DFT results

[PBE] γ-AgI, ε_biax = -3% in the (001) plane: calculated smallest direct gap = 1.294 eV; vs measured: unstrained AgI (zincblende, F-43m): band gap 2.8 eV
[HSEsol] ordered ZnSe0.5Te0.5 (R3m, #160): calculated smallest direct gap = 1.308 eV; vs measured: ZnSe0.5Te0.5 (alloy, F-43m): band gap 2.12 eV
[SCAN] Mg6SeTe5 (Cmmm, #65), ε_biax = +2.4% in the (001) plane, all other strains zero: calculated smallest direct gap = 0.931 eV
[TASK] InB2N3 (P3m1) (remark: doubtful: the gap is so narrow that the bands may be crossed or inverted): calculated smallest direct gap = 0.074 eV